Relaxed structures from a DFT study of Rh on Ir's site at the 1/2⟨110⟩ edge dislocation in Ir (Fm-3m)

They can include metastable forms and reference structures, such as a clean host or a free molecule. Learned potentials proposed many of the starting structures, and made any amorphous part.

The defect in the dipole's cell (Ir743Rh), relaxed in PBEsol with the first 502 atoms held:
744
Lattice="42.242 0 0 0.0701 26.5451 2.3458 0 0 9.383" pbc="T T T"
Ir 19.674 1.133 0.743
Ir 2.668 1.22 0.73
Ir 16.853 1.278 0.72
Ir 5.489 1.352 0.706
Ir 8.315 1.439 0.677
Ir 11.181 1.449 0.669
Ir 14.026 1.4 0.69
Ir 28.224 7.383 0.734
Ir 30.926 7.353 0.733
Ir 33.63 7.372 0.733
Ir 36.332 7.435 0.734
Ir 25.526 7.457 0.736
Ir 39.026 7.532 0.736
Ir 22.84 7.565 0.741
Ir 41.702 7.654 0.747
Ir 25.286 0.861 0.784
Ir 22.484 0.992 0.763
Ir 42.103 1.085 0.75
Ir 20.177 7.7 0.76
Ir 2.107 7.796 0.775
Ir 17.555 7.863 0.803
Ir 4.707 7.96 0.83
Ir 7.276 8.044 0.896
Ir 9.841 8.022 0.949
Ir 12.414 8.031 0.931
Ir 14.977 8.009 0.867
Ir 6.8 3.602 1.431
Ir 9.733 3.622 1.377
Ir 12.665 3.618 1.392
Ir 26.747 3.003 1.547
Ir 23.969 3.109 1.533
Ir 37.836 3.08 1.538
Ir 21.181 3.238 1.515
Ir 40.616 3.198 1.523
Ir 1.162 3.329 1.503
Ir 18.383 3.382 1.49
Ir 3.962 3.468 1.474
Ir 15.565 3.534 1.456
Ir 26.924 9.634 1.507
Ir 24.257 9.728 1.515
Ir 40.283 9.813 1.522
Ir 0.686 9.95 1.541
Ir 21.604 9.854 1.529
Ir 21.813 16.566 1.547
Ir 29.52 2.937 1.554
Ir 32.292 2.931 1.555
Ir 35.063 2.984 1.55
Ir 18.97 10.005 1.554
Ir 3.313 10.1 1.57
Ir 5.931 10.223 1.606
Ir 13.737 10.248 1.623
Ir 16.351 10.158 1.589
Ir 8.541 10.271 1.633
Ir 11.137 10.272 1.638
Ir 19.172 16.71 1.567
Ir 3.149 16.787 1.577
Ir 16.514 16.827 1.579
Ir 5.818 16.881 1.584
Ir 8.494 16.936 1.588
Ir 11.169 16.945 1.59
Ir 13.844 16.908 1.586
Ir 8.284 5.759 2.011
Ir 11.192 5.761 1.983
Ir 14.15 5.728 2.069
Ir 17.116 5.632 2.23
Ir 5.264 5.703 2.182
Ir 30.916 5.138 2.314
Ir 25.435 5.249 2.306
Ir 28.178 5.171 2.312
Ir 33.652 5.159 2.313
Ir 36.393 5.227 2.308
Ir 39.138 5.327 2.3
Ir 22.684 5.359 2.296
Ir 41.892 5.447 2.288
Ir 19.923 5.49 2.277
Ir 2.424 5.579 2.26
Ir 22.99 12.017 2.301
Ir 20.355 12.164 2.323
Ir 1.937 12.261 2.339
Ir 20.597 18.867 2.339
Ir 21.048 25.434 2.341
Ir 1.424 25.523 2.329
Ir 4.221 25.648 2.309
Ir 18.241 25.573 2.321
Ir 7.017 25.749 2.291
Ir 15.44 25.696 2.301
Ir 9.823 25.798 2.282
Ir 12.638 25.779 2.285
Ir 17.726 12.317 2.352
Ir 4.569 12.395 2.368
Ir 15.094 12.433 2.383
Ir 7.204 12.476 2.398
Ir 9.835 12.503 2.415
Ir 12.462 12.49 2.409
Ir 17.926 18.993 2.353
Ir 4.428 19.056 2.357
Ir 7.128 19.131 2.358
Ir 15.235 19.091 2.356
Ir 9.832 19.166 2.358
Ir 12.534 19.152 2.358
Ir 23.864 25.29 2.364
Ir 6.901 1.404 3.036
Ir 12.611 1.437 3.022
Ir 9.741 1.451 3.015
Ir 26.686 0.806 3.139
Ir 23.885 0.924 3.119
Ir 40.702 1.019 3.105
Ir 21.08 1.062 3.099
Ir 1.263 1.153 3.086
Ir 18.266 1.205 3.077
Ir 4.078 1.289 3.065
Ir 15.44 1.345 3.052
Ir 26.874 7.415 3.08
Ir 29.575 7.362 3.079
Ir 32.278 7.357 3.079
Ir 34.981 7.399 3.079
Ir 24.181 7.507 3.083
Ir 37.68 7.48 3.08
Ir 21.505 7.63 3.094
Ir 40.367 7.59 3.086
Ir 0.788 7.722 3.104
Ir 18.86 7.777 3.123
Ir 3.413 7.877 3.145
Ir 21.742 14.33 3.109
Ir 19.109 14.479 3.132
Ir 3.196 14.561 3.144
Ir 16.465 14.604 3.149
Ir 19.435 21.139 3.143
Ir 2.979 21.211 3.135
Ir 5.723 21.307 3.128
Ir 13.938 21.339 3.125
Ir 16.682 21.254 3.132
Ir 8.463 21.368 3.123
Ir 11.2 21.38 3.123
Ir 16.264 7.949 3.179
Ir 5.994 8.019 3.209
Ir 13.695 8.034 3.247
Ir 5.849 14.661 3.157
Ir 8.505 14.715 3.168
Ir 11.159 14.723 3.171
Ir 13.813 14.687 3.163
Ir 22.2 21.005 3.166
Ir 8.557 8.041 3.273
Ir 11.129 8.018 3.297
Ir 8.262 3.624 3.741
Ir 11.193 3.619 3.722
Ir 19.783 3.308 3.849
Ir 2.56 3.398 3.836
Ir 5.374 3.54 3.803
Ir 16.979 3.456 3.82
Ir 14.134 3.597 3.773
Ir 30.906 2.926 3.9
Ir 28.134 2.964 3.897
Ir 33.677 2.951 3.899
Ir 36.449 3.028 3.89
Ir 25.36 3.052 3.886
Ir 39.225 3.137 3.877
Ir 22.576 3.172 3.871
Ir 42.009 3.262 3.859
Ir 25.59 9.676 3.856
Ir 22.928 9.787 3.867
Ir 20.285 9.927 3.886
Ir 41.608 9.879 3.876
Ir 2.001 10.024 3.9
Ir 17.659 10.085 3.916
Ir 4.623 10.17 3.934
Ir 20.495 16.641 3.904
Ir 4.482 16.838 3.927
Ir 17.845 16.773 3.92
Ir 7.156 16.914 3.933
Ir 9.832 16.946 3.935
Ir 12.507 16.933 3.934
Ir 15.18 16.873 3.929
Ir 1.507 23.342 3.911
Ir 20.944 23.258 3.926
Ir 18.154 23.39 3.906
Ir 4.286 23.459 3.897
Ir 7.058 23.548 3.886
Ir 15.374 23.501 3.892
Ir 9.83 23.593 3.882
Ir 12.601 23.575 3.884
Ir 15.043 10.213 3.953
Ir 7.238 10.257 3.968
Ir 9.84 10.274 3.984
Ir 12.435 10.265 3.979
Ir 9.744 5.763 4.33
Ir 6.777 5.737 4.43
Ir 12.648 5.752 4.35
Ir 15.676 5.691 4.517
Ir 24.061 5.301 4.647
Ir 37.765 5.274 4.65
Ir 21.305 5.423 4.634
Ir 40.514 5.385 4.641
Ir 1.031 5.513 4.623
Ir 3.833 5.646 4.58
Ir 18.526 5.561 4.604
Ir 24.311 11.953 4.638
Ir 5.619 25.703 4.646
Ir 14.04 25.745 4.637
Ir 8.418 25.781 4.63
Ir 11.232 25.798 4.628
Ir 29.547 5.148 4.66
Ir 32.284 5.142 4.66
Ir 26.807 5.205 4.655
Ir 35.022 5.188 4.657
Ir 21.671 12.089 4.657
Ir 0.62 12.187 4.672
Ir 19.04 12.241 4.683
Ir 3.253 12.332 4.699
Ir 5.886 12.443 4.729
Ir 16.41 12.382 4.713
Ir 13.778 12.468 4.744
Ir 21.922 18.794 4.672
Ir 19.265 18.933 4.693
Ir 3.081 19.006 4.701
Ir 16.582 19.046 4.701
Ir 5.777 19.098 4.703
Ir 13.885 19.127 4.703
Ir 8.48 19.154 4.704
Ir 11.183 19.165 4.704
Ir 22.454 25.363 4.698
Ir 19.644 25.504 4.677
Ir 42.266 25.457 4.684
Ir 2.823 25.587 4.665
Ir 16.84 25.638 4.656
Ir 8.52 12.495 4.755
Ir 11.148 12.501 4.761
Ir 19.675 1.132 5.434
Ir 42.103 1.085 5.442
Ir 2.668 1.22 5.422
Ir 16.853 1.279 5.411
Ir 5.489 1.353 5.398
Ir 8.315 1.439 5.369
Ir 11.181 1.449 5.36
Ir 14.027 1.4 5.381
Ir 28.224 7.383 5.425
Ir 30.926 7.353 5.424
Ir 33.63 7.372 5.425
Ir 36.332 7.435 5.425
Ir 25.526 7.457 5.427
Ir 39.026 7.532 5.428
Ir 22.84 7.565 5.433
Ir 41.702 7.653 5.439
Ir 23.057 14.252 5.441
Ir 25.286 0.861 5.475
Ir 22.484 0.992 5.455
Ir 20.177 7.7 5.451
Ir 2.107 7.796 5.467
Ir 17.555 7.863 5.494
Ir 4.706 7.96 5.521
Ir 20.427 14.406 5.467
Ir 1.874 14.498 5.481
Ir 17.789 14.546 5.487
Ir 4.521 14.617 5.497
Ir 7.177 14.694 5.509
Ir 9.832 14.725 5.517
Ir 12.485 14.711 5.514
Ir 15.139 14.652 5.502
Ir 20.814 21.075 5.497
Ir 18.057 21.2 5.483
Ir 4.352 21.263 5.477
Ir 7.094 21.343 5.471
Ir 15.309 21.3 5.474
Ir 9.832 21.38 5.468
Ir 12.568 21.366 5.469
Ir 7.276 8.044 5.588
Ir 9.841 8.022 5.641
Ir 12.414 8.031 5.622
Ir 14.977 8.009 5.559
Ir 15.564 3.534 6.148
Ir 6.8 3.602 6.122
Ir 9.733 3.622 6.068
Ir 12.665 3.618 6.084
Ir 29.52 2.937 6.245
Ir 32.292 2.931 6.246
Ir 26.747 3.003 6.238
Ir 35.063 2.984 6.241
Ir 23.969 3.109 6.225
Ir 37.836 3.08 6.229
Ir 21.181 3.238 6.207
Ir 40.616 3.198 6.214
Ir 1.162 3.329 6.194
Ir 18.384 3.381 6.181
Ir 3.962 3.468 6.166
Ir 26.924 9.634 6.198
Ir 24.257 9.728 6.206
Ir 40.283 9.813 6.213
Ir 0.686 9.95 6.232
Ir 21.604 9.854 6.221
Ir 18.97 10.005 6.245
Ir 21.813 16.566 6.238
Ir 2.897 23.403 6.249
Ir 16.763 23.449 6.244
Ir 5.673 23.508 6.236
Ir 13.988 23.544 6.232
Ir 8.444 23.577 6.229
Ir 11.215 23.592 6.228
Ir 3.313 10.1 6.262
Ir 5.931 10.223 6.298
Ir 13.737 10.248 6.314
Ir 16.351 10.158 6.28
Ir 8.541 10.271 6.324
Ir 11.137 10.272 6.33
Ir 19.172 16.71 6.259
Ir 3.149 16.787 6.269
Ir 16.514 16.827 6.271
Ir 5.818 16.881 6.276
Ir 8.494 16.936 6.28
Ir 11.169 16.945 6.281
Ir 13.844 16.908 6.277
Ir 22.343 23.187 6.283
Ir 19.548 23.326 6.261
Ir 8.284 5.759 6.702
Ir 11.192 5.761 6.675
Ir 14.15 5.728 6.76
Ir 17.116 5.632 6.922
Ir 5.264 5.703 6.873
Ir 30.916 5.138 7.006
Ir 25.435 5.249 6.998
Ir 28.178 5.17 7.004
Ir 33.652 5.159 7.005
Ir 36.393 5.227 7
Ir 39.138 5.327 6.992
Ir 22.684 5.359 6.987
Ir 41.892 5.447 6.98
Ir 19.923 5.49 6.968
Ir 2.424 5.579 6.952
Ir 22.99 12.017 6.993
Ir 20.355 12.164 7.015
Ir 1.936 12.261 7.031
Ir 17.726 12.317 7.043
Ir 20.597 18.867 7.031
Ir 17.926 18.993 7.044
Ir 4.428 19.056 7.048
Ir 7.128 19.131 7.049
Ir 15.235 19.091 7.048
Ir 9.832 19.166 7.05
Ir 12.534 19.152 7.049
Ir 21.048 25.434 7.033
Ir 1.424 25.523 7.02
Ir 4.221 25.648 7.001
Ir 18.241 25.573 7.013
Ir 7.017 25.749 6.983
Ir 15.441 25.696 6.992
Ir 9.823 25.798 6.973
Ir 12.638 25.779 6.977
Ir 4.569 12.395 7.059
Ir 15.094 12.433 7.075
Ir 7.204 12.476 7.089
Ir 9.835 12.503 7.106
Ir 12.462 12.49 7.101
Ir 23.864 25.29 7.055
Ir 15.44 1.345 7.743
Ir 6.901 1.405 7.728
Ir 12.611 1.437 7.714
Ir 9.741 1.451 7.706
Ir 26.686 0.806 7.831
Ir 23.885 0.924 7.811
Ir 40.702 1.019 7.797
Ir 21.08 1.062 7.791
Ir 1.264 1.153 7.778
Ir 18.266 1.205 7.769
Ir 4.078 1.289 7.756
Ir 26.874 7.415 7.772
Ir 29.575 7.362 7.77
Ir 32.278 7.357 7.77
Ir 34.981 7.399 7.771
Ir 24.181 7.507 7.775
Ir 37.68 7.48 7.772
Ir 21.505 7.63 7.786
Ir 40.367 7.59 7.777
Ir 0.788 7.722 7.796
Ir 18.86 7.777 7.815
Ir 3.413 7.877 7.837
Ir 21.742 14.33 7.801
Ir 19.109 14.479 7.824
Ir 3.196 14.561 7.835
Ir 16.465 14.604 7.841
Ir 5.849 14.661 7.849
Ir 19.435 21.139 7.835
Ir 2.979 21.211 7.827
Ir 5.723 21.307 7.819
Ir 13.938 21.339 7.817
Ir 16.682 21.254 7.824
Ir 8.463 21.368 7.815
Ir 11.2 21.38 7.814
Ir 16.264 7.949 7.87
Ir 5.994 8.019 7.9
Ir 13.695 8.034 7.938
Ir 8.505 14.715 7.86
Ir 11.159 14.723 7.863
Ir 13.813 14.687 7.855
Ir 22.2 21.005 7.857
Ir 8.558 8.041 7.964
Ir 11.129 8.018 7.988
Ir 8.262 3.625 8.433
Ir 11.194 3.619 8.413
Ir 19.783 3.308 8.541
Ir 2.56 3.398 8.527
Ir 5.374 3.54 8.494
Ir 16.979 3.456 8.511
Ir 14.134 3.597 8.465
Ir 25.59 9.676 8.547
Ir 30.906 2.926 8.592
Ir 28.134 2.964 8.589
Ir 33.677 2.951 8.591
Ir 36.449 3.028 8.582
Ir 25.359 3.052 8.578
Ir 39.225 3.137 8.568
Ir 22.576 3.172 8.562
Ir 42.009 3.262 8.551
Ir 22.928 9.787 8.558
Ir 20.285 9.927 8.577
Ir 41.608 9.879 8.567
Ir 2.001 10.024 8.591
Ir 17.659 10.085 8.608
Ir 4.623 10.17 8.625
Ir 15.043 10.213 8.644
Ir 20.495 16.641 8.596
Ir 4.482 16.838 8.619
Ir 17.845 16.773 8.612
Ir 7.156 16.914 8.624
Ir 9.832 16.946 8.627
Ir 12.507 16.933 8.625
Ir 15.18 16.873 8.62
Ir 1.507 23.342 8.603
Ir 20.944 23.258 8.617
Ir 18.154 23.39 8.598
Ir 4.286 23.459 8.588
Ir 7.058 23.548 8.577
Ir 15.374 23.501 8.583
Ir 9.83 23.593 8.574
Ir 12.601 23.575 8.575
Ir 7.238 10.257 8.659
Ir 9.84 10.274 8.675
Ir 12.435 10.265 8.671
Ir 9.744 5.764 9.022
Ir 12.648 5.752 9.041
Ir 6.776 5.737 9.122
Ir 15.676 5.691 9.209
Ir 26.807 5.205 9.347
Ir 35.022 5.188 9.348
Ir 24.061 5.301 9.339
Ir 37.765 5.274 9.342
Ir 21.305 5.423 9.326
Ir 40.515 5.385 9.332
Ir 1.031 5.513 9.315
Ir 3.833 5.646 9.271
Ir 18.526 5.561 9.295
Ir 24.311 11.953 9.33
Ir 21.671 12.089 9.349
Ir 16.84 25.638 9.348
Ir 5.619 25.703 9.337
Ir 14.04 25.745 9.329
Ir 8.418 25.781 9.322
Ir 11.232 25.798 9.319
Ir 29.547 5.148 9.351
Ir 32.284 5.142 9.352
Ir 0.62 12.187 9.363
Ir 19.04 12.241 9.374
Ir 3.253 12.332 9.39
Ir 5.886 12.443 9.421
Ir 16.41 12.382 9.404
Ir 8.52 12.495 9.446
Ir 13.777 12.468 9.436
Ir 21.922 18.794 9.363
Ir 19.265 18.933 9.385
Ir 3.081 19.006 9.393
Ir 16.582 19.046 9.392
Ir 5.777 19.098 9.395
Ir 13.885 19.127 9.395
Ir 8.48 19.154 9.395
Ir 11.183 19.165 9.395
Ir 22.454 25.363 9.389
Ir 19.644 25.504 9.369
Ir 42.266 25.457 9.375
Ir 2.823 25.587 9.356
Ir 11.148 12.501 9.452
Ir 23.057 14.252 10.132
Ir 20.427 14.406 10.159
Ir 1.874 14.498 10.172
Ir 17.789 14.546 10.179
Ir 4.521 14.617 10.188
Ir 7.177 14.694 10.201
Ir 9.832 14.725 10.209
Ir 12.485 14.711 10.206
Ir 15.139 14.652 10.194
Ir 20.814 21.075 10.189
Ir 18.057 21.2 10.175
Ir 4.352 21.263 10.168
Ir 7.094 21.343 10.162
Ir 15.309 21.3 10.166
Ir 9.832 21.38 10.16
Ir 12.568 21.366 10.161
Ir 2.897 23.403 10.941
Ir 16.763 23.449 10.936
Ir 5.673 23.508 10.928
Ir 13.988 23.544 10.924
Ir 8.444 23.577 10.92
Ir 11.215 23.592 10.92
Ir 22.343 23.187 10.975
Ir 19.548 23.326 10.952
Ir 30.897 0.72 0.81
Ir 33.709 0.749 0.805
Ir 28.086 0.761 0.802
Ir 36.507 0.834 0.788
Ir 39.302 0.954 0.769
Ir 29.598 9.582 1.502
Ir 32.273 9.576 1.502
Ir 34.949 9.615 1.505
Ir 37.622 9.698 1.511
Ir 32.255 16.246 1.453
Ir 27.053 16.294 1.477
Ir 29.659 16.254 1.455
Ir 34.856 16.266 1.475
Ir 24.437 16.409 1.514
Ir 37.471 16.374 1.51
Ir 40.095 16.522 1.542
Ir 0.492 16.664 1.564
Ir 30.967 18.499 2.136
Ir 25.828 18.548 2.246
Ir 28.397 18.486 2.176
Rh 33.528 18.475 2.173
Ir 36.086 18.516 2.242
Ir 28.289 11.823 2.272
Ir 30.943 11.795 2.265
Ir 33.597 11.81 2.27
Ir 25.636 11.898 2.285
Ir 36.253 11.872 2.282
Ir 38.904 11.979 2.296
Ir 41.545 12.115 2.315
Ir 23.235 18.714 2.305
Ir 38.674 18.671 2.301
Ir 41.309 18.822 2.338
Ir 40.863 25.389 2.347
Ir 1.738 18.95 2.353
Ir 29.524 25.075 2.417
Ir 32.397 25.072 2.42
Ir 35.229 25.132 2.395
Ir 26.691 25.154 2.39
Ir 38.051 25.253 2.368
Ir 29.636 14.025 3.025
Ir 32.263 14.019 3.023
Ir 27.005 14.074 3.048
Ir 34.894 14.053 3.043
Ir 35.109 0.785 3.143
Ir 37.904 0.892 3.124
Ir 37.529 14.145 3.074
Ir 24.372 14.18 3.08
Ir 40.161 14.284 3.102
Ir 0.554 14.43 3.125
Ir 0.226 21.094 3.146
Ir 29.49 0.732 3.153
Ir 32.304 0.726 3.155
Ir 36.871 20.833 3.235
Ir 25.016 20.865 3.221
Ir 39.699 20.963 3.17
Ir 28.016 20.781 3.394
Ir 33.874 20.766 3.4
Ir 30.967 20.752 3.453
Ir 30.935 9.573 3.847
Ir 33.611 9.59 3.849
Ir 33.554 16.249 3.809
Ir 25.746 16.342 3.841
Ir 28.358 16.265 3.809
Ir 30.959 16.251 3.795
Ir 36.161 16.315 3.834
Ir 28.261 9.602 3.85
Ir 36.286 9.652 3.853
Ir 38.954 9.752 3.861
Ir 38.782 16.445 3.873
Ir 23.127 16.488 3.877
Ir 41.412 16.595 3.9
Ir 1.818 16.729 3.917
Ir 40.962 23.213 3.93
Ir 35.333 22.936 3.998
Ir 26.569 22.961 3.987
Ir 23.743 23.113 3.952
Ir 38.163 23.074 3.957
Ir 29.492 22.896 4.052
Ir 32.419 22.898 4.055
Ir 29.677 18.497 4.494
Ir 32.251 18.491 4.489
Ir 29.616 11.803 4.613
Ir 32.269 11.797 4.612
Ir 34.925 11.835 4.622
Ir 26.962 11.855 4.624
Ir 37.58 11.921 4.634
Ir 27.112 18.499 4.557
Ir 34.811 18.475 4.556
Ir 24.537 18.626 4.623
Ir 37.381 18.586 4.619
Ir 40.225 12.045 4.651
Ir 39.989 18.75 4.669
Ir 0.401 18.889 4.692
Ir 25.278 25.217 4.721
Ir 36.64 25.187 4.726
Ir 39.459 25.322 4.703
Ir 28.106 25.103 4.751
Ir 30.96 25.068 4.768
Ir 33.817 25.091 4.756
Ir 28.321 14.043 5.38
Ir 30.949 14.018 5.366
Ir 33.577 14.029 5.377
Ir 25.688 14.119 5.409
Ir 36.212 14.091 5.404
Ir 38.845 14.211 5.435
Ir 30.897 0.72 5.501
Ir 33.708 0.748 5.497
Ir 28.086 0.761 5.493
Ir 36.506 0.834 5.48
Ir 39.302 0.954 5.46
Ir 41.478 14.357 5.46
Ir 23.602 20.935 5.532
Ir 38.295 20.896 5.538
Ir 41.088 21.03 5.501
Ir 1.603 21.155 5.486
Ir 26.485 20.815 5.642
Ir 35.386 20.792 5.665
Ir 29.501 20.764 5.787
Ir 32.408 20.755 5.788
Ir 32.252 16.246 6.145
Ir 29.658 16.252 6.146
Ir 29.598 9.582 6.194
Ir 32.273 9.576 6.193
Ir 34.949 9.615 6.197
Ir 37.621 9.698 6.203
Ir 27.052 16.293 6.169
Ir 34.857 16.271 6.166
Ir 24.437 16.409 6.205
Ir 37.472 16.371 6.201
Ir 40.095 16.521 6.234
Ir 0.492 16.664 6.256
Ir 25.151 23.037 6.314
Ir 36.756 23.003 6.32
Ir 39.564 23.145 6.288
Ir 0.115 23.28 6.266
Ir 28.012 22.91 6.366
Ir 30.956 22.899 6.406
Ir 33.888 22.9 6.377
Ir 30.962 18.503 6.826
Ir 25.826 18.547 6.938
Ir 28.392 18.485 6.868
Ir 33.53 18.473 6.865
Ir 36.092 18.517 6.931
Ir 28.289 11.824 6.963
Ir 30.942 11.795 6.956
Ir 33.597 11.812 6.961
Ir 25.636 11.898 6.977
Ir 36.253 11.873 6.973
Ir 38.904 11.979 6.988
Ir 41.544 12.115 7.006
Ir 23.236 18.714 6.997
Ir 38.679 18.671 6.993
Ir 41.311 18.822 7.029
Ir 1.738 18.95 7.044
Ir 40.863 25.39 7.039
Ir 29.524 25.075 7.108
Ir 32.395 25.071 7.112
Ir 35.229 25.131 7.087
Ir 26.691 25.154 7.081
Ir 38.051 25.253 7.06
Ir 29.636 14.026 7.716
Ir 32.262 14.019 7.715
Ir 27.004 14.074 7.739
Ir 34.894 14.054 7.735
Ir 29.489 0.733 7.845
Ir 32.305 0.726 7.846
Ir 35.108 0.785 7.835
Ir 37.904 0.892 7.816
Ir 37.529 14.145 7.766
Ir 24.372 14.179 7.771
Ir 40.161 14.284 7.794
Ir 0.554 14.43 7.817
Ir 0.226 21.094 7.838
Ir 36.877 20.832 7.925
Ir 25.015 20.865 7.912
Ir 39.699 20.963 7.862
Ir 28.021 20.781 8.089
Ir 30.951 20.758 8.143
Ir 33.865 20.763 8.102
Ir 28.261 9.602 8.541
Ir 30.935 9.573 8.538
Ir 33.611 9.59 8.54
Ir 36.286 9.653 8.545
Ir 30.956 16.25 8.49
Ir 25.745 16.342 8.533
Ir 28.358 16.266 8.501
Ir 33.552 16.255 8.503
Ir 36.163 16.314 8.529
Ir 38.954 9.752 8.553
Ir 38.782 16.446 8.565
Ir 23.127 16.488 8.569
Ir 41.412 16.595 8.592
Ir 1.818 16.729 8.609
Ir 23.743 23.113 8.643
Ir 38.163 23.074 8.649
Ir 40.962 23.213 8.622
Ir 29.489 22.901 8.744
Ir 32.413 22.898 8.748
Ir 35.335 22.933 8.688
Ir 26.57 22.96 8.679
Ir 27.111 18.499 9.249
Ir 29.675 18.498 9.186
Ir 32.247 18.498 9.18
Ir 34.808 18.478 9.245
Ir 29.617 11.805 9.305
Ir 32.269 11.796 9.303
Ir 34.925 11.834 9.313
Ir 26.962 11.855 9.315
Ir 37.579 11.923 9.326
Ir 40.225 12.045 9.342
Ir 24.536 18.626 9.315
Ir 37.38 18.587 9.311
Ir 39.989 18.75 9.36
Ir 0.4 18.888 9.384
Ir 28.105 25.104 9.443
Ir 33.817 25.091 9.447
Ir 25.278 25.217 9.412
Ir 36.64 25.186 9.418
Ir 39.459 25.322 9.395
Ir 30.959 25.07 9.461
Ir 28.321 14.044 10.071
Ir 30.95 14.021 10.059
Ir 33.577 14.029 10.068
Ir 25.688 14.119 10.101
Ir 36.211 14.093 10.096
Ir 38.845 14.212 10.126
Ir 41.478 14.358 10.152
Ir 23.602 20.935 10.223
Ir 38.294 20.896 10.23
Ir 41.088 21.03 10.192
Ir 1.603 21.155 10.177
Ir 26.483 20.815 10.332
Ir 35.379 20.786 10.362
Ir 29.509 20.763 10.483
Ir 32.4 20.761 10.481
Ir 25.15 23.038 11.005
Ir 36.754 23.002 11.011
Ir 39.564 23.144 10.98
Ir 0.115 23.28 10.957
Ir 28.012 22.908 11.058
Ir 30.953 22.902 11.099
Ir 33.888 22.898 11.068
